- RhTeS<sub>2</sub> (C2/m): DFT (r2SCAN) density of states within about 0.4 eV of the Fermi level 0.300 states/eV per atom
- intermetallic Nb<sub>4</sub>Au (Fmmm): DFT (LDA) density of states within about 0.4 eV of the Fermi level 0.939 states/eV per atom
- CdPbGeO4 (Pmc21): LAK density of states within about 0.4 eV of the Fermi level 0.099 states/eV per atom
- Sr<sub>2</sub>IrPtGe<sub>6</sub> (strontium iridium platinum germanide) (Amm2): r²SCAN+SOC density of states within about 0.4 eV of the Fermi level 0.304 states/eV per atom, energy of mixing from SrIrGe3 and SrPtGe3 in the I4mm structure -5.637 meV/atom
- La<sub>6</sub>Te<sub>4</sub>SO (C2/m), under 2 GPa pressure: DFT (PBEsol) density of states within about 0.4 eV of the Fermi level 0.568 states/eV per atom
- intermetallic NiPt<sub>5</sub>Fe<sub>2</sub> (I4/mmm): DFT (r2SCAN) density of states within about 0.4 eV of the Fermi level 0.706 states/eV per atom, spin polarisation near the Fermi level -44.86 %, highest zone-centre vibration of the computed cell 227.8 cm⁻¹, largest spin moment on one atom 3.537 μB, energy of mixing from Ni3Fe and Pt3Fe in the Pm-3m structure -23.02 meV/atom
- SrAuZnSi<sub>2</sub> (strontium gold zinc silicide) (F222): OFR2 density of states within about 0.4 eV of the Fermi level 0.234 states/eV per atom
- intermetallic Ca<sub>4</sub>LaY<sub>3</sub>Zn<sub>4</sub> (Cm): optB88-vdW density of states within about 0.4 eV of the Fermi level 0.966 states/eV per atom
- intermetallic CaMgAu<sub>2</sub>Zn (F222): DFT (r2SCAN) density of states within about 0.4 eV of the Fermi level 0.401 states/eV per atom
- Sc<sub>6</sub>As<sub>3</sub>TeSe<sub>2</sub> (C2/m): HSE03 density of states within about 0.4 eV of the Fermi level 0.371 states/eV per atom, energy of mixing from Sc2AsSe and Sc2AsTe in the R-3m structure 12.64 meV/atom
- Zr<sub>2</sub>TaSi<sub>3</sub>C<sub>6</sub> (P3m1): MN12-SX (remark: doubtful: the average over energy may be far from the value at the Fermi level itself, and can even change the other way) density of states within about 0.4 eV of the Fermi level 0.194 states/eV per atom
- YSc<sub>3</sub>C<sub>2</sub> (yttrium scandium carbide) (R-3m): hybrid DFT (HSE06) density of states within about 0.4 eV of the Fermi level 0.419 states/eV per atom, shear modulus (Hill average) 52.25 GPa, Young's modulus (Hill average) 129.8 GPa, elastic constant C11 214.8 GPa, elastic constant C12 52.60 GPa, elastic constant C13 26.38 GPa